Simulation summary

| formula | space group | system | functional | result |
|---|---|---|---|---|
| GaAl4N5 | Imm2 | +1% uniaxial strain along [100] | PBEsol | strain energy 0.943 meV atom⁻¹; σ_uniaxial (tensile > 0) 2.961 GPa |
| Ga4AsPSb2 | I-4 | uniaxially strained by +1% along [100] | PET-OMAD-S (machine-learned potential) | strain energy 0.490 meV atom⁻¹; σ_uniaxial (tensile > 0) 0.651 GPa |
| Ca2Mg2Au4AlGa | C222 | -4.5% biaxial strain in the (010) plane | r2SCAN | strain energy 24.15 meV atom⁻¹; direction-averaged in-plane stress σip (positive for tension) -4.429 GPa |
| LaCoP | I41md | (001) biaxial strain, ε∥ = +1.6%, ε⊥ = 0 | PET-OMat-S (machine-learned potential) | strain energy 6.711 meV atom⁻¹; direction-averaged in-plane stress σip (positive for tension) 3.465 GPa |
| In4SnO8 | C2/m | -2.4% strain along the [001] axis, no transverse cell relaxation | PBEsol | strain energy 4.530 meV atom⁻¹; σ_uniaxial (tensile > 0) -4.150 GPa |
| Pd | Fm-3m | +2.4% uniaxial strain along [110] | MACE-MPA-0 (machine-learned potential) | strain energy 2.968 meV atom⁻¹; σ_uniaxial (tensile > 0) 2.363 GPa |
| thortveitite-type Sc2Ge2O7 | C2/m | +3% biaxial strain in the (100) plane, other dimensions held | rigid-ion Morse (force field) | strain energy 24.82 meV atom⁻¹; direction-averaged in-plane stress σip (positive for tension) 9.796 GPa |
| Ti6IrBi | Pm-3 | +1% (001) biaxial strain | HISS | strain energy 3.296 meV atom⁻¹; direction-averaged in-plane stress σip (positive for tension) 3.059 GPa |
| Sc3CuO6 | P-1 | (010) biaxial strain, ε∥ = +3%, ε⊥ = 0 | r2SCAN | strain energy 23.53 meV atom⁻¹; direction-averaged in-plane stress σip (positive for tension) 10.85 GPa |
| zinc-blende GaAs | - | uniaxially strained by +4.5% along [001] | SCAN | strain energy 13.22 meV atom⁻¹; σ_uniaxial (tensile > 0) 4.150 GPa |
| α-PbO2 | - | uniaxially strained by -1% along [100] | PET-OMAD-S+D3(BJ) (machine-learned potential) | strain energy 0.354 meV atom⁻¹; σ_uniaxial (tensile > 0) -0.816 GPa |
| CdZn2STe2 | I-4m2 | uniaxially strained by -3% along [001] | PBEsol | strain energy 2.638 meV atom⁻¹; σ_uniaxial (tensile > 0) -1.019 GPa |
| Pb5S3Se2 | R-3m | -3% uniaxial strain along [0001] | r2SCAN+rVV10 | strain energy 3.853 meV atom⁻¹; σ_uniaxial (tensile > 0) -1.453 GPa |
| rhombohedral Al4C3 | R-3m | uniaxially strained by -0.5% along [1-100] | LDA | strain energy 0.276 meV atom⁻¹; σ_uniaxial (tensile > 0) -1.478 GPa |
| B3 BeS | - | (110) biaxial strain, ε∥ = +2%, ε⊥ = 0 | mBEEF | strain energy 8.240 meV atom⁻¹; direction-averaged in-plane stress σip (positive for tension) 4.608 GPa |
| MgBeGe2P4 | I-4 | -3.6% (001) biaxial strain | CHGNet 0.3.0+D3(BJ) (machine-learned potential) | strain energy 4.394 meV atom⁻¹; direction-averaged in-plane stress σip (positive for tension) -1.180 GPa |
| AuCd-type NbPt | - | applied [010]–[001] shear of +1.8% | PET-OMat-S (machine-learned potential) | strain energy 1.487 meV atom⁻¹; shear stress σs 1.422 GPa |
| CV2 | P-3m1 | +2.4% strain along the [11-20] axis, no transverse cell relaxation | PET-MAD-S 1.6 (machine-learned potential) | strain energy 8.147 meV atom⁻¹; σ_uniaxial (tensile > 0) 10.05 GPa |
| zinc-blende BeO | - | -1.5% (001) biaxial strain | Tersoff (force field) | strain energy 4.617 meV atom⁻¹; direction-averaged in-plane stress σip (positive for tension) -6.741 GPa |
| Ga2Se3 | I41md | (001) biaxial strain, ε∥ = +2.4%, ε⊥ = 0 | LDA | strain energy 7.459 meV atom⁻¹; direction-averaged in-plane stress σip (positive for tension) 1.749 GPa |
| SrMgZn2F8 | Cmmm | +1.6% (001) biaxial strain | r2SCAN | strain energy 2.982 meV atom⁻¹; direction-averaged in-plane stress σip (positive for tension) 2.244 GPa |
| Si4C3Ge | P-43m | +1% biaxial strain in the (001) plane, other dimensions held | PET-OMAD-S (machine-learned potential) | strain energy 2.860 meV atom⁻¹; direction-averaged in-plane stress σip (positive for tension) 3.550 GPa |
| Rh2CdHg3 | Cmmm | +3% strain along the [010] axis, no transverse cell relaxation | PET-OMat-S (machine-learned potential) | strain energy 6.066 meV atom⁻¹; σ_uniaxial (tensile > 0) 3.305 GPa |
| B1 CdS | - | uniaxially strained by +4.5% along [001] | PET-OMAD-S (machine-learned potential) | strain energy 11.26 meV atom⁻¹; σ_uniaxial (tensile > 0) 3.796 GPa |
| orthorhombic CdP2 | - | uniaxially strained by -1% along [010] | r2SCAN | strain energy 0.440 meV atom⁻¹; σ_uniaxial (tensile > 0) -0.605 GPa |
| CdSiBi2 | I-42d | -1% uniaxial strain along [100] | LDA | strain energy 0.381 meV atom⁻¹; σ_uniaxial (tensile > 0) -0.370 GPa |
| Mg5S2Te3 | I-4m2 | applied [110]–[001] shear of +1.8% | BLYP | strain energy 0.674 meV atom⁻¹; shear stress σs 0.394 GPa |
| SnSi2Ge3 | Cm | +2% (001) biaxial strain | PET-OMAD-S (machine-learned potential) | strain energy 6.577 meV atom⁻¹; direction-averaged in-plane stress σip (positive for tension) 2.196 GPa |
| HfZr2Ru3 | P4/mmm | uniaxially strained by -1.5% along [001] | MACE-MPA-0 (machine-learned potential) | strain energy 3.514 meV atom⁻¹; σ_uniaxial (tensile > 0) -4.339 GPa |
| SrLaAsS | R3m | applied [11-20]–[0001] shear of +1.8% | r2SCAN | strain energy 1.241 meV atom⁻¹; shear stress σs 0.760 GPa |
| HfTaNbC2 | Imm2 | +1% (001) biaxial strain | MACE-MPA-0 (machine-learned potential) | strain energy 3.706 meV atom⁻¹; direction-averaged in-plane stress σip (positive for tension) 4.234 GPa |
| Ag2ZnSiO4 | Pc | +1% strain along the [001] axis, no transverse cell relaxation | SG4 | strain energy 0.401 meV atom⁻¹; σ_uniaxial (tensile > 0) 1.367 GPa |